First-principles data

When Mg2PSb3 in #36 is calculated with PBEsol (remark: without LO-TO splitting), the highest phonon wavenumber at q = 0 (without LO–TO splitting) is 326 cm⁻¹.
We ran rVV10 on Pb2Sn2S2TeSe in #6 (uniaxially strained by +2.4% along [100]) (remark: without LO-TO splitting) and found that its highest phonon wavenumber at q = 0 (without LO–TO splitting) is 241 cm⁻¹.
When Au2AgZn intermetallic in #123 (at 16 GPa) is calculated with HISS (remark: without LO-TO splitting), the highest phonon wavenumber at q = 0 (without LO–TO splitting) is 213 cm⁻¹.
When MnBeZn2O4 (manganese beryllium zinc oxide) in #121 is calculated with PET-OMat-S (machine-learned potential) (remark: without LO-TO splitting), the highest phonon wavenumber at q = 0 (without LO–TO splitting) is 644 cm⁻¹.